Simulation summary

Task: estimate the r²SCAN result for hexagonal ThCo4B (space group P6/mmm) (remark: the magnetic order is undecided).
Answer: magnetic moment 0.56 μB/atom

Q: What does r²SCAN give for trigonal Mg12Cu2Zn7 (space group P-3)?
A: The magnetic moment is 0.00 μB/atom.